First-principles data

Compound  Space group  System  Theory  Remark  Result
PbSn4Te5  R-3m, No. 166  -  BEEF-vdW  -  atomic volume 34.6 Å³/atom
MgLaNO  Pmc21  -  BEEF-vdW  -  average electron effective mass 0.40 mₑ
SrAuCuSi2  I-4m2, No. 119  -  r2SCAN  -  D(E) averaged from about 0.2 eV below to about 0.2 eV above EF 0.297 states/eV per atom
V4ZnC2P  P-6m2, No. 187  -  r2SCAN+D3(BJ)-ATM  -  atomic volume 11.4 Å³/atom
SrCa2N2  P-3m1  -  HSE06  -  theoretical direct band gap 2.949 eV
ScAuPtZn  F-43m, No. 216  -  r2SCAN  -  atomic volume 16.6 Å³/atom
MgY4Se7  Cm  +2% uniaxial strain along [010]  r2SCAN  doubtful: the cells may differ in a second way, such as a distortion that only some of them made, so their differences needn't come from the stated change  ⟨ε∞⟩ 7.162
Fe4Al3  I4/mmm, No. 139  -  r2SCAN  -  atomic volume 12.7 Å³/atom
MgLa2N2  I4/mmm, No. 139  -  WC  doubtful: it includes the strain energy of another functional's geometry  enthalpy of formation -1.27 eV/atom
Hf4ZrS6Se4  P3m1  -  PBEsol+SOC  -  average electron effective mass 0.56 mₑ
K2Pd3Te4  Fmmm, No. 69  -  HLE17  -  reciprocal of the direction-averaged inverse hole effective mass 0.779 mₑ
CaGeIn4Se8  R3m, No. 160  -  PBEsol  -  atomic volume 27.2 Å³/atom
KTlGe2Br6  R3  -  PBEsol  doubtful  ⟨ε∞⟩ 6.418; directionally averaged long-wavelength refractive index 2.533
MgAg2SiTe4  I-42m  -1% biaxial strain in the (100) plane  SG4  -  strain energy Es 0.726 meV atom⁻¹; direction-averaged in-plane stress σip (positive for tension) -0.379 GPa
ScHOSe  P21/m, No. 11  -  evGW@r2SCAN  -  theoretical electronic band gap 3.64 eV
NbAu3  P63/mmc  -  BLYP  -  D(E) averaged from about 0.2 eV below to about 0.2 eV above EF 0.986 states/eV per atom
ZrMoSe2Te2  P-6m2  -  rVV10  -  enthalpy of formation -0.52 eV/atom
chalcopyrite ZnGeSb2  -  -1.5% (001) biaxial strain  PET-OMAD-S (machine-learned potential)  -  strain energy Es 2.691 meV atom⁻¹; direction-averaged in-plane stress σip (positive for tension) -1.051 GPa
Sc3Ru2Ir  P4/mmm, No. 123  -  SevenNet-0 (machine-learned potential)  without LO-TO splitting  highest phonon wavenumber at q = 0 (without LO–TO splitting) 253 cm^-1
Cu2GaAlO4  P-6m2  -  r2SCAN+D4  -  enthalpy of formation -1.92 eV/atom
CsNaLiAs  R3m, No. 160  -  PBEsol  -  atomic volume 31.8 Å³/atom
Si4Se5SO2  C2, No. 5  -  r2SCAN  -  static k value 6.9
ScZn2  Imma, No. 74  lattice parameters set to TmZn2 values  HSEsol  -  theoretical electronic band gap 0.00 eV
LaIrSb  I41md  -  MACE-MPA-0 (machine-learned potential)  -  C11 95.87 GPa; C12 50.23 GPa; C13 81.05 GPa; C33 150.3 GPa; C44 -5.67 GPa